First-principles data

Zr5Te4 in I4/m, (001) surface, 5.7 Å film / HSE06 / density of states within about 0.2 eV of the Fermi level 0.669 states/eV per atom